Simulation summary

Crystal & System & Method & Remark & Fraction of the total facet area that is (201) [%] \\
\hline
Wulff shape of antipolar orthorhombic (Pbca) Hf0.5Zr0.5O2 & long axis a, bare, built from the faces (001), (010), (011), (100), (201), (210), (211) & r²SCAN+rVV10 & not checked against measurements & 1 \\